r²SCAN predicts that Ba5IrGe2 [Fmmm] has a volume per atom of 36 Å³/atom.

r²SCAN gives tetragonal Mn$_{11}$Fe$_2$Al$_2$Si$_3$ [I$\bar{4}$m2] a ρ$_{calc}$ of 6.41 g/cm^3, an energy of cohesion of 3.89 eV/atom and a DOS at the Fermi level of 0.40 per eV per atom.

GGA-PBE gives In2Pd3Tm [P-3m1] a bulk modulus K of 111 GPa.

r2SCAN+U predicts that rhombohedral Sr$_2$MnTeO$_6$ [R$\bar{3}$] has a magnetic moment per atom of 0.0 Bohr magnetons per atom.